Computed values

SnGaAg2Te4 (space group Fmm2) | r2SCAN+rVV10 | band center ε_5s − E_F of occupied Sn states: -7.20 eV | Sn 5p orbital occupancy per atom: 2.0 | Te 5s orbital occupancy per atom: 1.7 | band center ε_5s − E_F of occupied Te states: -11.70 eV | Te 5p orbital occupancy per atom: 4.4 | band center ε_5p − E_F of occupied Te states: -3.07 eV
CH2ClHgN5 (space group P2_1/c) | r2SCAN+rVV10 | G: 14.2 GPa | elastic modulus: 38.1 GPa | Poisson ratio: 0.34 | D_calc: 4.44 g cm⁻³ | bulk modulus of elasticity: 31.4 GPa | universal elastic anisotropy index: 4.1
Ru3MoNb6 (space group P2_1/m), 99Ru Mössbauer parameters | r2SCAN meta-GGA | average isomer shift relative to Ru metal: 0.02 mm/s
BaPoO3 (space group P2_1/m) | r2SCAN meta-GGA | minimum polonium–oxygen bond distance d_min: 1.99 angstrom | minimum barium–oxygen bond distance d_min: 2.72 angstrom
ordered Ta1.5Nb0.5Os (space group Cmmm) | r2SCAN meta-GGA | 450 nm reflectance: 56 % | 550 nm reflectance: 59 % | 633 nm reflectance: 60 % | 650 nm reflectance: 59 %
PbCl2-type ThS2 (space group Pnma) | r2SCAN shifted to the HSE06 gap | calculated absorption threshold measured from the band-gap energy: 0.87 eV | photon energy hν at the 10 per micron onset of direct absorption: 3.35 eV | α_dir(589 nm): 0.086 per μm | maximum theoretical PV efficiency for a 0.5-micrometer-thick absorber (direct absorption only): 8.4 %
ThAgCsS3 (space group Cmcm) | r2SCAN+rVV10 | energy above the hull (EAH): 0.0 meV per atom | cohesive energy (E_coh): 4.92 eV per atom | D_calc: 5.55 g cm⁻³ | formation energy per atom including spin-orbit coupling: -1.662 eV per atom
Co4Fe (space group C2/m) | r2SCAN meta-GGA | worst-axis resistivity scaling figure of merit ρ_0 × λ: 7.38 ×10⁻¹⁶ Ω m² | current spin polarisation P: 57 %
SrP5 (space group P2_1) | r2SCAN meta-GGA | conduction-band density-of-states effective mass: 1.0 m_e | effective DOS N_c (T = 300 K): 2.5e+19 per cm³ | energy distance from the lowest conduction band to the next: 0.53 eV | m_h*: 1.5 m_e | valence-band density-of-states effective mass: 2.8 m_e | valence-band effective DOS at 300 K: 1.2e+20 per cm³
SnAu4BaSb2 (space group P4/mmm) | r2SCAN+rVV10 | average QTAIM charge of Ba: 1.35 e | average QTAIM charge of Au: -0.58 e | average QTAIM charge of Sn: 0.76 e | average QTAIM charge of Sb: 0.11 e
Zn3Ni4Nb (space group R-3m) | r2SCAN meta-GGA (remark: metallic, and in good metals electrons carry most of the heat) | B/G ratio: 4.84 | longitudinal acoustic velocity: 5.06 km/s | transverse elastic wave velocity v_t: 2.04 km/s | mean sound speed: 2.31 km/s | θ_D: 297 K | κ_min: 0.95 W/(m K)
LaScIr (space group P4/nmm) | r2SCAN meta-GGA | average QTAIM charge of La: 1.14 e | average QTAIM charge of Sc: 1.45 e | average QTAIM charge of Ir: -2.59 e
PbPdPr (space group P-62m) | r2SCAN meta-GGA | 450 nm reflectance: 53 % | 550 nm reflectance: 46 % | 633 nm reflectance: 54 % | 650 nm reflectance: 56 %
Sn3PdRu2Sc3 (space group P-62m), 99Ru Mössbauer parameters | r2SCAN meta-GGA | Ru isomer shift δ (vs. Ru metal): -0.31 mm/s | quadrupole coupling eQV_zz at the Ru site: 0.83 mm/s | zz component of the Ru electric-field-gradient tensor in its principal axis system: 10.7 ×10²¹ V/m² | Ru quadrupolar asymmetry parameter η_Q: 0.00
V4AgS8 (space group F-43m) | r2SCAN meta-GGA | zz component of the Ag electric-field-gradient tensor in its principal axis system: 0.00 ×10²¹ V/m² | zz component of the V electric-field-gradient tensor in its principal axis system: -0.40 ×10²¹ V/m² | V quadrupolar asymmetry parameter η_Q: 0.00 | magnitude of C_Q(V): 0.504 MHz | highest V NQR frequency: 0.108 MHz
Pd3Mg2Y3 (space group P6_3/mcm) | r2SCAN meta-GGA | average QTAIM charge of Y: 1.44 e | average QTAIM charge of Mg: 1.46 e | average QTAIM charge of Pd: -2.42 e